According to HSE06 + spin-orbit coupling, p-type conduction in monoclinic BaP₃ (space group C2/m) has a Seebeck coefficient at 300 K (doping 1e+18 per cm³) of 568 μV/K, a Seebeck coefficient at 300 K (doping 1e+19 per cm³) of 371 μV/K, a Seebeck coefficient at 300 K (doping 1e+20 per cm³) of 189 μV/K and a Seebeck coefficient at 300 K (doping 1e+21 per cm³) of 90 μV/K.